First-principles data

- CaP4Y2Zr [P2/m, monoclinic]: vdW-DF2 density of states within about 0.4 eV of the Fermi level 0.162 states/eV per atom
- IrMgPtTi [I-4m2, tetragonal]: r²SCAN (remark: doubtful: the average over energy may be far from the value at the Fermi level itself, and can even change the other way) density of states within about 0.4 eV of the Fermi level 0.324 states/eV per atom
- Cr6SiSn [Pm-3, cubic]: r²SCAN (remark: doubtful) density of states within about 0.4 eV of the Fermi level 0.786 states/eV per atom, energy of mixing from Cr3Si and Cr3Sn in the Pm-3n structure 31.85 meV/atom
- Sc2Y3 [R-3m, rhombohedral], V_Sc^0, supercell size: 35 atoms: HSEsol density of states within about 0.4 eV of the Fermi level 1.331 states/eV per atom
- La2Ir3Hg [R-3m]: HSE12s density of states within about 0.4 eV of the Fermi level 0.554 states/eV per atom
- L12 TiPt3 [Pm-3m], Ru substituting for Ti, 1 in 8: HSE12s (remark: doubtful) density of states within about 0.4 eV of the Fermi level 0.270 states/eV per atom
- MoPdTi2 [P4/mmm, tetragonal], vanadium-for-Mo substitution, sublattice concentration 1/8: HSE density of states within about 0.4 eV of the Fermi level 0.534 states/eV per atom
- Ag15Pt19Zn2 [P1, triclinic], pair in the close arrangement: HSE density of states within about 0.4 eV of the Fermi level 0.503 states/eV per atom